* Y4GeAs2S (space group No. 10): r²SCAN imaginary dielectric function ε2 (interband only) at 0.5 eV 18, imaginary dielectric function ε2 (interband only) at 0.75 eV 17, imaginary dielectric function ε2 (interband only) at 1 eV 13, imaginary dielectric function ε2 (interband only) at 1.25 eV 11, imaginary dielectric function ε2 (interband only) at 1.5 eV 10, imaginary dielectric function ε2 (interband only) at 2 eV 8.9
* LaV(PO4)2 (space group No. 12): r2SCAN+U shifted to the HSE06 gap RI (long-wavelength limit) 1.76, high-frequency dielectric constant ε∞ 3.08, refractive index at 589 nm 1.78, optical anisotropy Δn in the long-wavelength limit 0.056, birefringence at 589 nm 0.061, Abbe number 42
* MgMnB2O5 (space group No. 2): r2SCAN+U magnesium electric field gradient (Vzz) 0.92 ×10²¹ V/m², asymmetry parameter η of the Mg EFG tensor 0.14, magnitude of e²qQ/h at the Mg site 4.43 MHz, Mg NQR frequency ν_NQR (highest line) 1.32 MHz, manganese electric field gradient (Vzz) 2.46 ×10²¹ V/m², asymmetry parameter η of the Mn EFG tensor 0.16
* sodium lanthanum sulfide (NaLaS2) (space group No. 166): r2SCAN+rVV10 magnitude of e²qQ/h at the La site 23.9 MHz, La NQR frequency ν_NQR (highest line) 5.12 MHz, sulfur electric field gradient (Vzz) 0.034 ×10²¹ V/m², asymmetry parameter η of the S EFG tensor 0.00, magnitude of e²qQ/h at the S site 0.056 MHz, S NQR frequency ν_NQR (highest line) 0.028 MHz
* TlCaMnCl6 (space group P-3): r2SCAN+U+rVV10 DOS-weighted average of E − E_VBM over occupied Cl 3p states -2.24 eV
* KSrTiBr6 (space group Cc): r2SCAN+U+rVV10 magnetization M 0.11 μB/atom
* Ni-Pt-Ag compound Ni2Pt3Ag (space group No. 164): r²SCAN ρ × λ (worst axis) 12.9 ×10⁻¹⁶ Ω m², transport spin polarization 15 %
* La-Pd-Pt compound La2Pd5Pt5 (space group No. 47): r²SCAN K0 169 GPa
* Rb2SeCl4 (space group No. 139): HSE06 computed minimum direct energy gap 3.43 eV, computed SOC-corrected band gap 3.37 eV
* NaSbTeS (space group No. 160): r2SCAN+rVV10 mean Na Bader volume 9.8 Å3, mean Sb Bader volume 22.7 Å3, mean Te Bader volume 41.8 Å3, mean S Bader volume 32.0 Å3
* palladium platinum antimonide (PdPtSb6) (space group No. 12): r2SCAN+rVV10 Drude plasma energy ħΩ_p 3.44 eV, Fermi-surface rms average of vF 4.57 ×10⁵ m/s, ρ0λ product 20.5 ×10⁻¹⁶ Ω m², lowest Drude plasma frequency 3.40 eV, maximum plasma energy ħω_p 3.51 eV, ρλ along the most favorable axis 19.7 ×10⁻¹⁶ Ω m²
* scandium ruthenium germanide (ScRuGe) (space group No. 189): r²SCAN ρ × λ (worst axis) 508 ×10⁻¹⁶ Ω m²
* Mn-Fe-Al compound MnFeAl4 (space group No. 123): r²SCAN (remark: metallic, and in good metals electrons carry most of the heat) B/G 1.28, longitudinal sound velocity 7.21 km/s, transverse wave speed cT 4.46 km/s, mean sound velocity vm 4.91 km/s, Debye temperature TD 617 K, minimum phonon thermal conductivity 1.6 W m⁻¹ K⁻¹
* Y6CO5 (space group No. 12): r²SCAN real part ε1 of the complex permittivity for 633 nm light -6.9, imaginary part of the dielectric function at 633 nm 1.3
* Sc-Ni-Zn compound Sc2Ni2Zn3 (space group No. 12): r²SCAN scandium electric field gradient (Vzz) 1.34 ×10²¹ V/m², asymmetry parameter η of the Sc EFG tensor 0.04, magnitude of e²qQ/h at the Sc site 7.11 MHz, Sc NQR frequency ν_NQR (highest line) 1.52 MHz, nickel electric field gradient (Vzz) 2.13 ×10²¹ V/m², asymmetry parameter η of the Ni EFG tensor 0.96
* Sr4AgIn3 (space group P4/mmm): r²SCAN L* 80, a* coordinate in CIELAB color space 4, CIE b* 2, chroma C* 4
* Sr6CaZr(BO3)6 (space group R-3): r2SCAN shifted to the HSE06 gap refractive index at 589 nm (E ⊥ c) 1.73, real part of the refractive index for E ∥ c at 589 nm 1.74
* Sc-Fe-Al compound ScFe4Al8 (space group No. 139): r²SCAN magnetization M 0.51 μB/atom
* C18H22N4O8 (space group No. 2): r2SCAN+rVV10 N 2p orbital occupancy per atom 3.2, DOS-weighted average of E − E_VBM over occupied N 2p states -6.35 eV
* Pd-Pt-Zn compound Pd9PtZn2 (space group No. 123): r²SCAN imaginary dielectric function ε2 (interband only) at 3 eV 11, imaginary dielectric function ε2 (interband only) at 5 eV 5.3
* Cr-Pt-Cu compound CrPt6Cu (space group No. 225): r²SCAN computed SOC-corrected band gap 0.00 eV
* Rb4Au2O (space group I4/mmm): r²SCAN B/G 2.31, longitudinal sound velocity 2.14 km/s, transverse wave speed cT 1.12 km/s, mean sound velocity vm 1.26 km/s, Debye temperature TD 112 K, minimum phonon thermal conductivity 0.22 W m⁻¹ K⁻¹
* titanium niobium boride (TiNb2B2) (space group No. 127): r²SCAN (remark: metallic, and in good metals electrons carry most of the heat) electronic part of the thermal conductivity at room temperature derived from the electrical resistivity via the W–F law 33 W m⁻¹ K⁻¹, B/G 1.43, longitudinal sound velocity 7.98 km/s, transverse wave speed cT 4.80 km/s, mean sound velocity vm 5.31 km/s, Debye temperature TD 685 K, minimum phonon thermal conductivity 1.8 W m⁻¹ K⁻¹
* LaCu2Ga (space group P63/mmc): r²SCAN mean Bader charge on lanthanum atoms 1.41 e, mean Bader charge on copper atoms -0.54 e, mean Bader charge on gallium atoms -0.34 e